When Sr₆BiSb₂P (No. 14) is calculated with r2SCAN+rVV10, the occupation n_5p per Sb atom is 4.9, the centroid of the occupied Sb 5p PDOS (E_VBM = 0) is -0.98 eV, the occupation n_3p per P atom is 5.0 and the centroid of the occupied P 3p PDOS (E_VBM = 0) is -1.30 eV.

When the Zr-Ni compound ZrNi₄ (No. 74) is calculated with r2SCAN meta-GGA, the occupation n_4d per Zr atom is 3.2, the Zr 4d-band center vs. E_F (occupied states) is -2.98 eV, the occupation n_3d per Ni atom is 8.9 and the Ni 3d-band center vs. E_F (occupied states) is -1.98 eV.

We ran r2SCAN meta-GGA on LaPt2B (P6222) and found that its occupation n_5d per La atom is 2.0, its La 5d-band center vs. E_F (occupied states) is -3.44 eV, its occupation n_4f per La atom is 0.2, its La 4f-band center vs. E_F (occupied states) is -2.90 eV, its occupation n_5d per Pt atom is 8.8 and its Pt 5d-band center vs. E_F (occupied states) is -3.86 eV.

We ran r2SCAN meta-GGA on CaRhIn2 (Cmcm) and found that its occupation n_4d per Rh atom is 8.6, its Rh 4d-band center vs. E_F (occupied states) is -2.03 eV, its occupation n_5s per In atom is 1.2, its In 5s-band center vs. E_F (occupied states) is -5.78 eV, its occupation n_5p per In atom is 2.3 and its In 5p-band center vs. E_F (occupied states) is -2.68 eV.

We ran r2SCAN+rVV10 on Rb₂OsBr₄Cl₂ (No. 12) and found that its occupation n_4p per Rb atom is 6.0, its centroid of the occupied Rb 4p PDOS (E_VBM = 0) is -10.40 eV, its occupation n_5d per Os atom is 6.2, its centroid of the occupied Os 5d PDOS (E_VBM = 0) is -3.36 eV, its occupation n_4p per Br atom is 5.4 and its centroid of the occupied Br 4p PDOS (E_VBM = 0) is -2.63 eV.

We ran r2SCAN meta-GGA on the Sc-Cu-Zn compound Sc₃Cu₄Zn₂ (No. 12) and found that its occupation n_3d per Sc atom is 2.0, its Sc 3d-band center vs. E_F (occupied states) is -1.86 eV, its occupation n_3d per Cu atom is 9.7, its Cu 3d-band center vs. E_F (occupied states) is -3.45 eV, its occupation n_3d per Zn atom is 9.9 and its Zn 3d-band center vs. E_F (occupied states) is -7.36 eV.

We ran r2SCAN meta-GGA on La5Pd2Au2 (Cmce) and found that its occupation n_5d per La atom is 2.2, its La 5d-band center vs. E_F (occupied states) is -1.92 eV, its occupation n_4f per La atom is 0.2, its La 4f-band center vs. E_F (occupied states) is -1.96 eV, its occupation n_4d per Pd atom is 9.2 and its Pd 4d-band center vs. E_F (occupied states) is -3.42 eV.

When magnesium imide (MgNH) (No. 175) is calculated with r2SCAN meta-GGA, the occupation n_2p per N atom is 4.9, the centroid of the occupied N 2p PDOS (E_VBM = 0) is -1.90 eV, the occupation n_1s per H atom is 0.3 and the centroid of the occupied H 1s PDOS (E_VBM = 0) is -4.46 eV.

When Lu₃O₄Br (No. 63) is calculated with r2SCAN meta-GGA, the occupation n_4p per Br atom is 5.4 and the centroid of the occupied Br 4p PDOS (E_VBM = 0) is -1.80 eV.

We ran r2SCAN+U on Sr2FeSnO6 (P4/mmm) and found that its occupation n_2p per O atom is 5.2 and its O 2p-band center vs. E_F (occupied states) is -2.62 eV.

When NiPt6Ga2 (C2/m) is calculated with r2SCAN meta-GGA, the occupation n_4p per Ga atom is 2.3 and the Ga 4p-band center vs. E_F (occupied states) is -4.81 eV.

When NiV₂Se₄S₂ (No. 12) is calculated with r2SCAN+rVV10, the occupation n_3d per Ni atom is 8.7, the Ni 3d-band center vs. E_F (occupied states) is -2.13 eV, the occupation n_3d per V atom is 3.8, the V 3d-band center vs. E_F (occupied states) is -2.50 eV, the occupation n_4p per Se atom is 4.3 and the Se 4p-band center vs. E_F (occupied states) is -3.35 eV.

When the Ti-Zn-Ga compound Ti₂ZnGa₃ (No. 65) is calculated with r2SCAN meta-GGA, the occupation n_3d per Ti atom is 3.1, the Ti 3d-band center vs. E_F (occupied states) is -1.68 eV, the occupation n_3d per Zn atom is 9.9, the Zn 3d-band center vs. E_F (occupied states) is -7.75 eV, the occupation n_4s per Ga atom is 1.1 and the Ga 4s-band center vs. E_F (occupied states) is -6.87 eV.

We ran r2SCAN meta-GGA on Rb₂LiNd(BO₃)₂ (No. 57) and found that its occupation n_4p per Rb atom is 5.9, its centroid of the occupied Rb 4p PDOS (E_VBM = 0) is -9.35 eV, its occupation n_5d per Nd atom is 1.2, its centroid of the occupied Nd 5d PDOS (E_VBM = 0) is -2.39 eV, its occupation n_2p per B atom is 1.1 and its centroid of the occupied B 2p PDOS (E_VBM = 0) is -3.69 eV.

We ran r2SCAN meta-GGA on the Pt-Cu-Zn compound Pt₆CuZn₅ (No. 71) and found that its occupation n_5d per Pt atom is 9.3, its Pt 5d-band center vs. E_F (occupied states) is -3.26 eV, its occupation n_3d per Cu atom is 9.8, its Cu 3d-band center vs. E_F (occupied states) is -2.43 eV, its occupation n_3d per Zn atom is 10 and its Zn 3d-band center vs. E_F (occupied states) is -7.31 eV.

When thallium silver copper fluoride (TlAgCu₂F₈) (No. 97) is calculated with r2SCAN+U, the occupation n_6s per Tl atom is 0.6, the centroid of the occupied Tl 6s PDOS (E_VBM = 0) is -7.17 eV, the occupation n_6p per Tl atom is 0.5, the centroid of the occupied Tl 6p PDOS (E_VBM = 0) is -5.15 eV, the occupation n_4d per Ag atom is 9.9 and the centroid of the occupied Ag 4d PDOS (E_VBM = 0) is -0.30 eV.

We ran r2SCAN meta-GGA on the La-Pd-Cu compound La₃Pd₄Cu₂ (No. 12) and found that its occupation n_3d per Cu atom is 9.7 and its Cu 3d-band center vs. E_F (occupied states) is -2.86 eV.

We ran r2SCAN meta-GGA on La2MgIn9 (P4/mmm) and found that its occupation n_5d per La atom is 2.5, its La 5d-band center vs. E_F (occupied states) is -2.18 eV, its occupation n_4f per La atom is 0.1, its La 4f-band center vs. E_F (occupied states) is -1.18 eV, its occupation n_5s per In atom is 1.2 and its In 5s-band center vs. E_F (occupied states) is -5.17 eV.

When La2P4O13 (C2/c) is calculated with r2SCAN meta-GGA, the occupation n_5d per La atom is 1.0, the centroid of the occupied La 5d PDOS (E_VBM = 0) is -3.41 eV, the occupation n_4f per La atom is 0.2, the centroid of the occupied La 4f PDOS (E_VBM = 0) is -2.23 eV, the occupation n_3p per P atom is 1.1 and the centroid of the occupied P 3p PDOS (E_VBM = 0) is -5.48 eV.

When Pt(PO4)(OH) (P-1) is calculated with r2SCAN meta-GGA, the occupation n_5d per Pt atom is 7.6, the centroid of the occupied Pt 5d PDOS (E_VBM = 0) is -3.77 eV, the occupation n_1s per H atom is 0.3, the centroid of the occupied H 1s PDOS (E_VBM = 0) is -7.22 eV, the occupation n_3p per P atom is 1.0 and the centroid of the occupied P 3p PDOS (E_VBM = 0) is -5.99 eV.

When CuAsTe (No. 62) is calculated with r2SCAN meta-GGA, the occupation n_5s per Te atom is 1.8, the Te 5s-band center vs. E_F (occupied states) is -11.82 eV, the occupation n_5p per Te atom is 4.4 and the Te 5p-band center vs. E_F (occupied states) is -3.48 eV.

When TlNdSiS₄ (No. 11) is calculated with r2SCAN+rVV10, the occupation n_6s per Tl atom is 1.9, the centroid of the occupied Tl 6s PDOS (E_VBM = 0) is -3.52 eV, the occupation n_6p per Tl atom is 0.8, the occupation n_5d per Nd atom is 1.7, the occupation n_3p per Si atom is 2.2 and the occupation n_3p per S atom is 4.6.

When Li2Pb2US6 (C2/m) is calculated with r2SCAN+rVV10, the occupation n_6s per Pb atom is 1.9, the centroid of the occupied Pb 6s PDOS (E_VBM = 0) is -6.21 eV, the occupation n_6p per Pb atom is 1.5, the occupation n_6d per U atom is 2.9, the occupation n_5f per U atom is 2.8 and the centroid of the occupied U 5f PDOS (E_VBM = 0) is -1.13 eV.

We ran r2SCAN+rVV10 on Si(SO₄)₂ (No. 12) and found that its occupation n_3p per Si atom is 1.0, its centroid of the occupied Si 3p PDOS (E_VBM = 0) is -7.03 eV, its occupation n_3p per S atom is 1.3, its centroid of the occupied S 3p PDOS (E_VBM = 0) is -6.34 eV, its occupation n_2p per O atom is 4.8 and its centroid of the occupied O 2p PDOS (E_VBM = 0) is -3.06 eV.